DFT results

trigonal AgSbOSe (P3m1, No. 156); MACE-MPA-0 (machine-learned potential); formation energy per atom: -0.27 eV per atom